DFT results

Compound, System, Theory, Remark, BE(C 1s) relative to the Fermi edge with single-line experimental calibration [eV]
adsorbate-free Rh(111), "C atom (bonded to H and C, and to 2 Rh of the surface; one of 2 alike) of intact adsorbed C2H2, adsorbed at an areal density of 1.01/nm²", RPBE ΔSCF on r²SCAN+rVV10 geometries, -, 283.53
"clean NiSi(010) (Pnma setting, b the shortest axis)", "C atom (in CH3; bonded to 3 H, and to Si of the surface) of reacted AlMe2Cl (split into CH3AlCl (on Ni and Si) and CH3 (on Si)), adsorbed at an areal density of 0.89/nm²", PBEsol ΔSCF on r²SCAN+rVV10 geometries, "its lab check passed, but had no case like this; the thin slab distorts; the surface is metastable, as it has a lower form; other products may be lower", 283.58